- gaseous MoBr(CO)⁻, quintet, anion of: bromo(carbonyl)molybdenum: ωB97X-D3(BJ) E_ZPE 0.211 eV, lowest harmonic frequency 42 1/cm, highest harmonic vibrational frequency 1858 1/cm
- near-interfacial silicon vacancy in a SiO2/Si0.75Ge0.25 heterostructure ((001) orientation, Si0.75Ge0.25 strained in plane to match silicon), 2.0 Å inside the Si0.75Ge0.25 layer from interface no. 2, 4-fold Si coordination: HSE (remark: one site in one model; the defect moves or rebonds away from this site) M_tot (spin) for charge state -2 0.00 μ_B, d_min(Si–Si) across the vacancy, q = -2 2.39 Å
- wurtzite zinc oxide, Mo substitutional on Zn, best-case growth conditions for incorporation, μ_Mo = -0.07 eV and μ_Zn = -0.08 eV with the elemental standard states as zero: r2SCAN with HSE06 band edges (remark: an unsure finite-size correction; not checked against measurements) energy of formation for net charge +4 with the electron chemical potential at the VBM -4.61 eV, energy of formation for net charge +3 with the electron chemical potential at the VBM -4.13 eV, defect formation energy E^f for a mid-gap Fermi level -0.31 eV
- α-cristobalite SiO2(101) slab with 4.9 Si-bound CH3 per nm² of surface, surface Si atom (bonded to 3 O, and to F of the adsorbate; 2.3 Å below the adsorbate-free surface's top heavy atom) beside reacted WF6 (split into CH3F5W (with CH3 from the slab, with no bond to the surface) and F (on Si)), at a coverage of 0.61/nm²: r2SCAN on r2SCAN+rVV10 geometries (remark: other products may be lower) ground-state QTAIM charge of Si 3.24 e, final-state Bader charge of Si, including the core-hole charge 3.54 e
- HfO2 in the tetragonal P42/nmc structure with Sr replacing 9.38% of the cations, charge-balanced by vacancies on 4.69% of the O sites, zero pressure, one Hf29Sr3O61 SQS: HSE (remark: not checked against measurements; the tetragonal cell is distorted, and is tetragonal only on average) shortest pseudocubic lattice parameter 5.120 Å, intermediate pseudo-cubic cell parameter 5.132 Å, longest pseudocubic lattice parameter 5.170 Å
- gaseous SeBr(NH2)⁻, doublet, in loosely held pieces, anion of: amidobromoselenium: ωB97X-D3(BJ) net Hirshfeld charge on the Se atom -0.18 e, net Hirshfeld charge on the Br atom -0.81 e, Hirshfeld spin on Se 0.66, Hirshfeld spin on Br 0.00
- gas-phase reaction Li(guan) → Li + guan, guan: N,N'-diisopropyl-2-dimethylamidoguanidinato: PBE0-D3(BJ) shortest Li–N bond distance to the departing ligand in the reactant 1.874 Å, max. Li-N bond length, leaving ligand in reactant 1.878 Å, total WMBO to the leaving ligand 0.32, QTAIM charge of the leaving ligand in the reactant -0.90 e, De (frozen fragment geometries) 410 kJ/mol
- F_i defect in amorphous In-Ga-Zn oxide, cation ratio In:Ga:Zn = 1:2:1, site where it relaxes to a fluoride ion in charge state -1, d(F–Zn) = 1.98, 2.10 Å, d(F–Ga) = 1.99 Å, EF = E_CBM, μ_F = ½E(F2): r²SCAN (remark: a learned potential made the glass; not checked against measurements; one site in one model) formation energy at charge -1 -3.14 eV